Task: estimate the HSE06 result for the (001) facet of nickel germanide (Ni3Ge4) (C2/m) (9.3 Å film) (remark: doubtful: it includes the strain energy of another functional's geometry).
Answer: surface energy 1.24 J/m²